PBEsol gives a substitutional I impurity at the Te site (3-fold site) in FeRuTe4 in P2/m (1 out of 16) a net spin magnetization integrated over the cell of 0.996 μB and a largest atomic spin magnetic moment of 0.263 μB.

HSE06 predicts that the (101) surface plane of AgNi2La2 in P4/mbm (8.5 Å thick film) has an E_vac − EF of 2.57 eV.

r²SCAN+rVV10 predicts that the (110) surface of Sc3CoIn2 in P4/mmm (9.0 Å film) has an average DOS within approximately ±0.2 eV of the Fermi level of 0.628 states/eV per atom, a spin polarization near EF of -15.69 % and a largest atomic spin magnetic moment of 1.575 μB.

Stillinger-Weber (force field) gives Zn4CdS2Se3 in R3m (remark: without LO-TO splitting) a highest Γ-point phonon frequency of 434 cm⁻¹.

PBEsol predicts that the (110) surface plane of Al5CuMn4 in P4/mmm (7.8 Å thick film) has a calculated bandgap energy of 0.00 eV.

SOGGA predicts that a substitutional Se impurity at the S site in NaKS in Pnma (1 out of 8) has a substitution energy of 0.05 eV.

PBEsol+SOC predicts that a substitutional Fe impurity at the Sn site in ilmenite-type SnZnO3 (1 out of 8) (remark: doubtful: the run may have ended in a false, metastable or unconverged electronic or spin state) has a net spin magnetization integrated over the cell of 2.003 μB, a largest atomic spin magnetic moment of 1.742 μB and a largest single-atom μ_orb (magnitude) of 0.332 μB.

r²SCAN predicts that neutral C at an interstitial site in ZnCuIrY3Mg3 in P3 (27 atoms/cell) has a largest displacement magnitude among host-lattice atoms of 0.271 Å.

r²SCAN gives AlPt4Sr2Ge3 in P-4m2 a cell length a of 4.358 Å and a lattice parameter c of 10.32 Å.

r²SCAN gives RbCs3Br4F4 in Amm2 a K0 of 20 GPa.

r²SCAN gives Ba2Sr2SeTe3 in Cmmm a mean Sr–neighbor distance (6 nearest neighbors) of 3.397 Å.

LAK gives a substitutional N impurity at the O site (2-fold site) in SbTaO4 in Pnna (x_N = 3.12%) a net spin magnetization integrated over the cell of 1 μB and a largest atomic spin magnetic moment of 0.571 μB.

HSE06 predicts that Ba3SiS4O in R3m has a photon energy at which the absorption coefficient reaches 10 μm⁻¹ of 4.410 eV, a power reflection coefficient at 589 nm of 12.43 %, an index of refraction n for 589 nm light of 2.089, an imaginary refractive index (589 nm) of 0.000, an index of refraction n for 193 nm light of 2.592 and an imaginary refractive index (193 nm) of 0.905.

MEAM (force field) gives Ni5Fe4Mn in P4/m a C44 of 84.55 GPa, a polycrystalline Poisson's ratio ν (Hill average) of 0.324, a polycrystalline longitudinal elastic wave velocity vl of 5.717 km/s, a polycrystalline transverse sound velocity of 2.920 km/s and a Debye characteristic temperature from elastic data of 431.0 K.

r²SCAN+rVV10 gives a substitutional Ta impurity at the Mn site in Sn2Mn in I4/mcm (1 out of 8) an average DOS within approximately ±0.4 eV of the Fermi level of 0.581 states/eV per atom, a spin polarization near EF of -20.51 %, a net spin magnetization integrated over the cell of 20.1 μB and a largest atomic spin magnetic moment of 3.433 μB.

LDA predicts that the (100) surface of CsSbF4 in C2 (7.5 Å film) has a valence band maximum below the vacuum level of 6.90 eV.

PBEsol gives the (110) surface plane of InAgLa4 in P4/mmm (11.1 Å thick film) an E_vac − EF of 3.20 eV.

r²SCAN+D3(BJ)-ATM predicts that ordered Sr0.5Ca0.5Ag in P4/mmm has a heat of formation of -0.25 eV/atom.

TM gives the (001) surface of PtCu in I41/amd (20.9 Å film) an average DOS within approximately ±0.2 eV of the Fermi level of 0.993 states/eV per atom.

r²SCAN predicts that a neutral native La interstitial in IrLa6O12 in R-3 (38 atoms/cell) has a largest displacement magnitude among host-lattice atoms of 0.504 Å.

MACE-MPA-0 (machine-learned potential) predicts that a substitutional Li impurity at the Cu site in Al2CuPt2FeTi2 in P-4m2 (1 out of 4) has a substitution energy of -0.30 eV.

LDA predicts that the (11-20) surface plane of Al4CdAs4Se in R3m (6.1 Å thick film) has a CBM depth below vacuum of 5.01 eV.

HSE06 gives a substitutional As impurity at the Si site in Ta3Si2 in P4/mbm (1 out of 12) an average DOS within approximately ±0.4 eV of the Fermi level of 0.429 states/eV per atom.

HSE06 gives a substitutional Ge impurity at the Sn site in SnInAg5 in P4/mmm (1 out of 4) (remark: doubtful) a substitution energy of 0.33 eV.